1. amorphous InGaZnO$_{4}$ with a low mass density of 4.75 g cm⁻³, O atom (neighbours Ga at 1.85 Å (which has 4 O), Zn at 1.91 Å (3 O), Ga at 1.92 Å (3 O); 3.1 Å from the defect) at an O vacancy (charge +1; the missing O was bonded to 1 Ga and 2 Zn; nearest metals Ga at 1.8 Å, Zn at 2.6 Å, Zn at 2.8 Å, In at 3.0 Å and Ga at 3.7 Å): LAK on r²SCAN geometries (remark: a learned potential made the glass; this form is never the stable one in HSE06) atomic s spin population ρ$_{s}$ in the PAW sphere 0.011 electrons, on-site p spin magnetisation within the PAW radius 0.070 electrons
2. amorphous indium zinc oxide with an atomic In:Zn ratio of 1:5, In atom (neighbours O at 2.12, 2.13, 2.13, 2.17 and 2.21 Å; nearest metal In at 3.07 Å; 3.92 Å from the defect) at an O vacancy (charge +1; the missing O was bonded to 1 In and 3 Zn; nearest metals Zn at 1.7 Å, Zn at 2.3 Å, Zn at 2.4 Å, In at 2.6 Å and Zn at 3.3 Å): r2SCAN (remark: a learned potential made the glass; this form is never the stable one in HSE06) atomic s spin population ρ$_{s}$ in the PAW sphere 0.001 electrons, on-site p spin magnetisation within the PAW radius 0.001 electrons, on-site d spin population (PAW sphere) 0.001 electrons
3. a-In–Ga–Zn–O with cation ratio In:Ga:Zn = 1:2:1, Ga atom (neighbours O at 1.85, 1.85 and 1.86 Å; nearest metal Zn at 3.06 Å; 1.83 Å from the defect) with the most spin in its sphere at an O vacancy (charge +1; the missing O was bonded to 1 In, 2 Ga and 1 Zn; nearest metals Ga at 1.8 Å, In at 2.4 Å, Ga at 2.4 Å, Zn at 2.4 Å and Ga at 3.5 Å): HSE06 on r²SCAN geometries (remark: a learned potential made the glass; this form is never the stable one in HSE06) atomic s spin population ρ$_{s}$ in the PAW sphere 0.109 electrons, on-site p spin magnetisation within the PAW radius 0.111 electrons, on-site d spin population (PAW sphere) 0.009 electrons
4. amorphous indium gallium oxide with an atomic In:Ga ratio of 1:2, In atom (neighbours O at 2.09, 2.12, 2.17, 2.22 and 2.31 Å; nearest metal Ga at 3.18 Å; 4.7 Å from the defect) at an O vacancy (charge +1; the missing O was bonded to 3 Ga; nearest metals Ga at 2.0 Å, Ga at 2.1 Å, Ga at 2.4 Å, Ga at 2.8 Å and Ga at 3.3 Å): HSE06 on r²SCAN geometries (remark: a learned potential made the glass; this form is never the stable one in HSE06) atomic s spin population ρ$_{s}$ in the PAW sphere 0.004 electrons, on-site p spin magnetisation within the PAW radius 0.001 electrons, on-site d spin population (PAW sphere) 0.001 electrons
5. amorphous indium gallium oxide with an atomic In:Ga ratio of 1:5, Ga atom (neighbours O at 1.81, 1.84, 1.85 and 1.86 Å; nearest metal Ga at 2.84 Å; 2.88 Å from the defect) at interstitial H (charge 0; as unbonded H; nearest metals Ga at 2.2 Å, Ga at 2.9 Å, Ga at 3.0 Å, Ga at 3.1 Å and Ga at 3.1 Å): LAK on r²SCAN geometries (remark: a learned potential made the glass; this form is never the stable one in HSE06) atomic s spin population ρ$_{s}$ in the PAW sphere -0.001 electrons, on-site p spin magnetisation within the PAW radius -0.002 electrons, on-site d spin population (PAW sphere) 0.001 electrons
6. amorphous gallium zinc oxide with an atomic Ga:Zn ratio of 1:5, H atom (neighbours Zn at 1.68 Å (which has 3 O), Zn at 1.83 Å (4 O); nearest O at 2.45 and 2.61 Å) at interstitial H (charge 0; as H on metal; nearest metals Zn at 1.7 Å, Zn at 1.8 Å, Zn at 3.0 Å, Zn at 3.1 Å and Zn at 3.3 Å): HSE06 on r²SCAN geometries (remark: a learned potential made the glass; this form is never the stable one in HSE06) atomic s spin population ρ$_{s}$ in the PAW sphere 0.171 electrons
7. amorphous In-Ga-Zn oxide (In:Ga:Zn = 5:1:3), O atom (neighbours Zn at 1.92 Å (which has 4 O), Zn at 2.10 Å (4 O), In at 2.12 Å (5 O), In at 2.29 Å (4 O); 2.8 Å from the defect) at an O vacancy (charge +1; the missing O was bonded to 3 In and 1 Zn; nearest metals In at 1.9 Å, In at 2.1 Å, In at 2.7 Å, Zn at 2.7 Å and In at 3.6 Å): HSE06 on r²SCAN geometries (remark: a learned potential made the glass; it may ionize in a larger cell; this form is never the stable one in HSE06) atomic s spin population ρ$_{s}$ in the PAW sphere 0.006 electrons, on-site p spin magnetisation within the PAW radius 0.046 electrons
8. amorphous gallium zinc oxide with an atomic Ga:Zn ratio of 5:1, Zn atom (neighbours O at 1.90, 1.96, 1.98 and 2.06 Å; nearest metal Zn at 3.00 Å; 2.45 Å from the defect) at an O vacancy holding two H (charge +1; as unbonded H and H on metal; the missing O was bonded to 3 Ga; nearest metals Ga at 1.7 Å, Ga at 2.1 Å, Ga at 2.5 Å, Ga at 3.0 Å and Ga at 3.4 Å): r2SCAN (remark: a learned potential made the glass; this form is never the stable one in HSE06) atomic s spin population ρ$_{s}$ in the PAW sphere -0.004 electrons, on-site p spin magnetisation within the PAW radius -0.003 electrons, on-site d spin population (PAW sphere) 0.005 electrons
9. amorphous gallium zinc oxide with an atomic Ga:Zn ratio of 2:1, H atom (neighbours Zn at 1.71 Å (which has 3 O), Ga at 1.76 Å (4 O); nearest O at 2.45 and 2.56 Å) at an O vacancy holding one H (charge 0; as H on metal; the missing O was bonded to 2 Ga and 2 Zn; nearest metals Zn at 1.7 Å, Ga at 2.1 Å, Zn at 2.4 Å, Ga at 2.5 Å and Ga at 3.5 Å): LAK on r²SCAN geometries (remark: a learned potential made the glass; this form is never the stable one in HSE06) atomic s spin population ρ$_{s}$ in the PAW sphere 0.001 electrons
10. amorphous In-Ga-Zn oxide (In:Ga:Zn = 4:1:1), Zn atom (neighbours O at 1.92, 1.93, 1.97 and 2.13 Å; nearest metal Zn at 3.09 Å; 2.26 Å from the defect) at interstitial H (charge 0; as H on metal; nearest metals Zn at 1.8 Å, Zn at 2.3 Å, Zn at 2.3 Å, Ga at 2.3 Å and Ga at 2.5 Å): LAK on r²SCAN geometries (remark: a learned potential made the glass; the structure isn't a minimum in HSE06; this form is never the stable one in HSE06) atomic s spin population ρ$_{s}$ in the PAW sphere -0.003 electrons, on-site p spin magnetisation within the PAW radius -0.004 electrons, on-site d spin population (PAW sphere) 0.005 electrons
11. amorphous In-Ga-Zn oxide (In:Ga:Zn = 1:1:2), In atom (neighbours O at 2.09, 2.11, 2.16, 2.20 and 2.21 Å; nearest metal In at 3.03 Å; 6.34 Å from the defect) at an O vacancy holding one H (charge 0; as H on metal; the missing O was bonded to 2 Ga and 1 Zn; nearest metals In at 1.9 Å, Zn at 2.2 Å, Ga at 2.7 Å, In at 3.0 Å and Ga at 3.1 Å): LAK on r²SCAN geometries (remark: a learned potential made the glass; it may ionize in a larger cell; this form is never the stable one in HSE06) atomic s spin population ρ$_{s}$ in the PAW sphere 0.002 electrons, on-site p spin magnetisation within the PAW radius 0.000 electrons, on-site d spin population (PAW sphere) 0.000 electrons
12. amorphous indium gallium oxide with an atomic In:Ga ratio of 2:1, O atom (neighbours Ga at 1.84 Å (which has 3 O), Ga at 1.85 Å (4 O), In at 2.23 Å (5 O); 2.95 Å from the defect) at an O vacancy (charge +1; the missing O was bonded to 1 In and 2 Ga; nearest metals Ga at 1.8 Å, Ga at 2.1 Å, In at 2.3 Å, In at 3.1 Å and In at 3.5 Å): r2SCAN (remark: a learned potential made the glass; it may ionize in a larger cell; this form is never the stable one in HSE06) atomic s spin population ρ$_{s}$ in the PAW sphere 0.005 electrons, on-site p spin magnetisation within the PAW radius 0.043 electrons
13. a-In–Ga–Zn–O with cation ratio In:Ga:Zn = 2:1:1, In atom (neighbours O at 2.09, 2.12, 2.19, 2.24 and 2.33 Å; H at 2.07 Å; nearest metal Zn at 3.05 Å; 2.07 Å from the defect) at interstitial H (charge 0; as H on metal; nearest metals Zn at 1.7 Å, In at 2.1 Å, Zn at 2.6 Å, In at 2.8 Å and In at 3.0 Å): HSE06 on r²SCAN geometries (remark: a learned potential made the glass; the structure isn't a minimum in HSE06; this form is never the stable one in HSE06) atomic s spin population ρ$_{s}$ in the PAW sphere -0.006 electrons, on-site p spin magnetisation within the PAW radius 0.001 electrons, on-site d spin population (PAW sphere) 0.009 electrons
14. a-In–Ga–Zn–O with cation ratio In:Ga:Zn = 1:3:6, Zn atom (neighbours O at 1.90, 2.13, 2.15 and 2.41 Å; nearest metal Ga at 2.72 Å; 1.62 Å from the defect) at an O vacancy (charge +1; the missing O was bonded to 1 Ga and 2 Zn; nearest metals Zn at 1.6 Å, Ga at 1.8 Å, Zn at 2.4 Å, Zn at 2.6 Å and Ga at 2.8 Å): HSE06 on r²SCAN geometries (remark: a learned potential made the glass; this form is never the stable one in HSE06) atomic s spin population ρ$_{s}$ in the PAW sphere 0.048 electrons, on-site p spin magnetisation within the PAW radius 0.040 electrons, on-site d spin population (PAW sphere) 0.012 electrons
15. amorphous In-Ga-Zn oxide (In:Ga:Zn = 2:1:2), O atom (neighbours Ga at 1.88 Å (which has 3 O), In at 2.17 Å (5 O), In at 2.18 Å (6 O), Zn at 2.44 Å (6 O); 3.19 Å from the defect) at an O vacancy holding one H (charge 0; as H on metal; the missing O was bonded to 3 In and 1 Ga; nearest metals Ga at 1.8 Å, In at 2.4 Å, In at 2.5 Å, In at 2.6 Å and Ga at 3.4 Å): r2SCAN (remark: a learned potential made the glass; it may ionize in a larger cell; this form is never the stable one in HSE06) atomic s spin population ρ$_{s}$ in the PAW sphere 0.006 electrons, on-site p spin magnetisation within the PAW radius 0.052 electrons
16. amorphous In-Ga-Zn oxide (In:Ga:Zn = 5:1:6), Zn atom (neighbours O at 1.97, 1.99, 2.00 and 2.01 Å; nearest metal Zn at 2.64 Å; 4.08 Å from the defect) at an O vacancy (charge +1; the missing O was bonded to 1 In and 3 Zn; nearest metals In at 1.6 Å, Zn at 2.0 Å, Zn at 2.2 Å, Zn at 2.6 Å and Zn at 3.0 Å): LAK on r²SCAN geometries (remark: a learned potential made the glass; this form is never the stable one in HSE06) atomic s spin population ρ$_{s}$ in the PAW sphere 0.002 electrons, on-site p spin magnetisation within the PAW radius 0.002 electrons, on-site d spin population (PAW sphere) 0.002 electrons
17. a-In–Ga–Zn–O with cation ratio In:Ga:Zn = 1:4:1, In atom (neighbours O at 2.10, 2.10, 2.12, 2.14 and 2.17 Å; nearest metal Ga at 3.26 Å; 4.43 Å from the defect) at an O vacancy (charge +1; the missing O was bonded to 3 Ga and 1 Zn; nearest metals Ga at 1.7 Å, Ga at 2.0 Å, Ga at 2.4 Å, Zn at 2.6 Å and Ga at 3.6 Å): r2SCAN (remark: a learned potential made the glass; this form is never the stable one in HSE06) atomic s spin population ρ$_{s}$ in the PAW sphere 0.003 electrons, on-site p spin magnetisation within the PAW radius 0.001 electrons, on-site d spin population (PAW sphere) 0.001 electrons
18. amorphous gallium zinc oxide with an atomic Ga:Zn ratio of 1:2, Zn atom (neighbours O at 1.85, 1.86 and 1.98 Å; nearest metal Zn at 2.89 Å; 4.55 Å from the defect) at an O vacancy (charge +1; the missing O was bonded to 1 Ga and 2 Zn; nearest metals Zn at 1.7 Å, Ga at 1.9 Å, Zn at 2.5 Å, Zn at 3.4 Å and Zn at 3.4 Å): LAK on r²SCAN geometries (remark: a learned potential made the glass; this form is never the stable one in HSE06) atomic s spin population ρ$_{s}$ in the PAW sphere 0.002 electrons, on-site p spin magnetisation within the PAW radius 0.002 electrons, on-site d spin population (PAW sphere) 0.001 electrons
19. Ga$_{2}$O$_{3}$ (amorphous), Ga atom (neighbours O at 1.82, 1.83, 1.87 and 1.88 Å; nearest metal Ga at 2.90 Å; 4.58 Å from the defect) at an O vacancy holding one H (charge 0; as H on metal; the missing O was bonded to 4 Ga; nearest metals Ga at 1.6 Å, Ga at 2.0 Å, Ga at 2.2 Å, Ga at 2.2 Å and Ga at 3.3 Å): HSE06 on r²SCAN geometries (remark: a learned potential made the glass; it may ionize in a larger cell; this form is never the stable one in HSE06) atomic s spin population ρ$_{s}$ in the PAW sphere 0.005 electrons, on-site p spin magnetisation within the PAW radius 0.005 electrons, on-site d spin population (PAW sphere) 0.001 electrons
20. amorphous indium gallium oxide with an atomic In:Ga ratio of 3:1, In atom (neighbours O at 2.13, 2.15, 2.16, 2.16, 2.17 and 2.60 Å; nearest metal Ga at 2.97 Å; 4.24 Å from the defect) at an O vacancy (charge +1; the missing O was bonded to 2 In and 1 Ga; nearest metals Ga at 1.8 Å, In at 2.1 Å, In at 2.7 Å, In at 2.9 Å and In at 3.7 Å): r2SCAN (remark: a learned potential made the glass; this form is never the stable one in HSE06) atomic s spin population ρ$_{s}$ in the PAW sphere 0.002 electrons, on-site p spin magnetisation within the PAW radius 0.000 electrons, on-site d spin population (PAW sphere) 0.001 electrons
21. amorphous Ga-Zn oxide (Ga:Zn = 1:1), Ga atom (neighbours O at 1.83, 1.85 and 1.87 Å; nearest metal Zn at 2.88 Å; 1.8 Å from the defect) with the most spin in its sphere at an O vacancy (charge +1; the missing O was bonded to 1 Ga and 2 Zn; nearest metals Ga at 1.8 Å, Zn at 2.1 Å, Zn at 2.2 Å, Ga at 2.9 Å and Ga at 3.3 Å): LAK on r²SCAN geometries (remark: a learned potential made the glass; this form is never the stable one in HSE06) atomic s spin population ρ$_{s}$ in the PAW sphere 0.056 electrons, on-site p spin magnetisation within the PAW radius 0.055 electrons, on-site d spin population (PAW sphere) 0.018 electrons
22. amorphous In-Ga-Zn oxide (In:Ga:Zn = 3:2:1), H atom (neighbours Ga at 1.64 Å (which has 3 O), Zn at 1.80 Å (4 O); nearest O at 2.60 and 2.60 Å) at an O vacancy holding one H (charge 0; as H on metal; the missing O was bonded to 1 In, 1 Ga and 1 Zn; nearest metals Zn at 1.9 Å, Ga at 1.9 Å, In at 2.2 Å, Ga at 3.3 Å and Ga at 3.8 Å): HSE06 on r²SCAN geometries (remark: a learned potential made the glass; this form is never the stable one in HSE06) atomic s spin population ρ$_{s}$ in the PAW sphere 0.009 electrons
23. a-In–Ga–Zn–O with cation ratio In:Ga:Zn = 10:1:1, In atom (neighbours O at 2.10, 2.10, 2.10 and 2.10 Å; nearest metal Ga at 3.26 Å; 3.96 Å from the defect) at an O vacancy holding one H (charge 0; as H on metal; the missing O was bonded to 3 In; nearest metals In at 2.1 Å, In at 2.1 Å, In at 3.1 Å, In at 3.7 Å and Ga at 3.7 Å): HSE06 on r²SCAN geometries (remark: a learned potential made the glass; it may ionize in a larger cell; this form is never the stable one in HSE06) atomic s spin population ρ$_{s}$ in the PAW sphere 0.006 electrons, on-site p spin magnetisation within the PAW radius 0.001 electrons, on-site d spin population (PAW sphere) 0.000 electrons
24. amorphous indium zinc oxide with an atomic In:Zn ratio of 5:1, O atom (neighbours In at 2.13 Å (which has 4 O), In at 2.13 Å (5 O), In at 2.30 Å (4 O), In at 2.45 Å (6 O); 2.48 Å from the defect) at an O vacancy (charge +1; the missing O was bonded to 3 In and 1 Zn; nearest metals In at 1.7 Å, Zn at 2.4 Å, In at 2.7 Å, In at 2.9 Å and In at 2.9 Å): LAK on r²SCAN geometries (remark: a learned potential made the glass; it may ionize in a larger cell; this form is never the stable one in HSE06) atomic s spin population ρ$_{s}$ in the PAW sphere 0.012 electrons, on-site p spin magnetisation within the PAW radius 0.054 electrons